Computed values

When Mn3Cr9S16 (R3m) is calculated with r2SCAN, the computed band gap E_g of the nonmetallic spin channel is 1.74 eV.

We ran r2SCAN+rVV10 on C13H9BrF3N (P21/m) and found that its electric field gradient V_zz at N is -8.69 ×10²¹ V/m², its N-site field-gradient asymmetry parameter is 0.10, its abs(C_Q) for N is 4.30 MHz, its highest N NQR frequency is 3.33 MHz, its electric field gradient V_zz at Br is 76.0 ×10²¹ V/m² and its Br-site field-gradient asymmetry parameter is 0.15.

When PtCu2AuZn4 (Pmm2, No. 25) is calculated with r2SCAN, the d_NN(Cu–Zn) is 2.62 Å, the d_NN(Pt–Zn) is 2.64 Å and the d_NN(Au–Zn) is 2.67 Å.

We ran r2SCAN+U on Li2CrV(P2O7)2 (P1, No. 1) and found that its Curie point is 4.2 K, its T_MF is 7.0 K, its Curie–Weiss temperature is 6.6 K, its bandwidth of spin-wave excitations is 3.4 meV, its spin stiffness D is 3.7 meV Å² and its micromagnetic exchange constant is 0.03 pJ/m.